Computed values

At the HSE06 level, a neutral P vacancy (site 1 of 2) in In3Ga3P2Sb4 (Cm) (36-atom cell) shows a density of states within about 0.4 eV of the Fermi level of 0.193 states/eV per atom. At the r²SCAN level, Zr3Fe2Cu (No. 123) shows a density of states within about 0.4 eV of the Fermi level of 0.657 states/eV per atom. According to LDA, Pd5BiSe (No. 123) has a density of states within about 0.4 eV of the Fermi level of 0.617 states/eV per atom. At the r²SCAN level, RuCo2AlC (P4/mmm) shows a density of states within about 0.4 eV of the Fermi level of 0.413 states/eV per atom, a spin polarisation near the Fermi level of -14.52 % and a largest spin moment on one atom of 0.900 μB. According to GGA-PBEsol, a Hf_Ta center in ScTa2Al4 (No. 139) (1-in-8 replacement) has a density of states within about 0.4 eV of the Fermi level of 0.512 states/eV per atom. At the GGA-PBEsol level, Sr2Ag4In3Al (P-4m2) shows a density of states within about 0.4 eV of the Fermi level of 0.496 states/eV per atom. According to SOGGA, Re substituting for Mn in TiMn2Al (P4/mmm) (1 in 16) has a density of states within about 0.4 eV of the Fermi level of 0.718 states/eV per atom, a spin polarisation near the Fermi level of -49.77 %, a net spin moment of the cell of 22.7 μB and a largest spin moment on one atom of 1.869 μB. At the r²SCAN level, an Ag_W center in alpha-WP2 (6.25% Ag doping) shows a density of states within about 0.4 eV of the Fermi level of 0.324 states/eV per atom.